r²SCAN+rVV10 run on alpha-MoO3 finished: magnetic moment per atom = 0.00 μB/atom
r2SCAN meta-GGA run on HgSe (#75) finished: magnetic moment per atom = 0.00 μB/atom
r²SCANh run on Ga2BaGeS6 (#1) finished: magnetic moment per atom = 0.00 μB/atom
r²SCAN+rVV10 run on Al2ZnTe4 (#12) finished: magnetic moment per atom = 0.00 μB/atom
r2SCAN meta-GGA run on Tc2Zr (#227) finished: magnetic moment per atom = 0.00 μB/atom
r²SCAN+rVV10 run on Fe2BaAs2 (#139) finished: magnetic moment per atom = 0.00 μB/atom
r2SCAN meta-GGA run on half-Heusler BiPdY (#216) finished: magnetic moment per atom = 0.00 μB/atom
r²SCAN+rVV10 run on Tl2HgO2 (C2221) finished: magnetic moment per atom = 0.00 μB/atom
r2SCAN meta-GGA run on VTe2 (#12) (remark: the magnetic order is undecided) finished: magnetic moment per atom = 0.44 μB/atom
HSE06+D3 run on BiPb2O4Cl (#99) finished: magnetic moment per atom = 0.00 μB/atom
HSEsol run on Cs2HgAs2 (Pbcn) finished: magnetic moment per atom = 0.00 μB/atom
r2SCAN meta-GGA run on UPd2Pb (Fm-3m) finished: magnetic moment per atom = 0.00 μB/atom
r²SCAN+rVV10 run on Cs2AgI2Cl4 (I4/mmm) (remark: the magnetic order is undecided) finished: magnetic moment per atom = 0.11 μB/atom
r²SCAN+rVV10 run on MnOHBr (#156) finished: magnetic moment per atom = 0.00 μB/atom
r²SCAN+U+rVV10 run on FeAgOBr2 (#14) finished: magnetic moment per atom = 0.00 μB/atom
r²SCAN+U run on Mn2NiCl6 (#2) finished: magnetic moment per atom = 1.11 μB/atom